DFT results

Task: estimate the r2SCAN+rVV10 result for the reaction SiMe3(NMe2) → SiMe3* + NMe2* (SiMe3(NMe2) = (dimethylamino)trimethylsilane) on pristine NiSi(010) in the Pnma setting, where b is the smallest lattice parameter (1.13 nm² cell) (remark: the slab has a lower form).
Answer: q_B(reacting Ni, TS) from Bader charge analysis -0.33 e and q_B(reacting N, TS) from Bader charge analysis -1.52 e

Q: What does r2SCAN+rVV10 give for the etch step CH3Cl(g) → CH3 (on 1 Ni) + Cl (on 1 Ni) (CH3Cl breaking its C-Cl bond) on (100)-oriented NiO with a clean surface (1.38 nm² cell) (remark: a structure isn't fully relaxed; its electronic state is in doubt; no Hubbard U)?
A: The Bader charge of the reacting Ni atom in the activated complex is 1.27 e, the Bader charge of the reacting O atom in the activated complex is -1.15 e, the Bader charge of the reacting C atom in the activated complex is -0.08 e and the Bader charge of the reacting Cl atom in the activated complex is -0.61 e.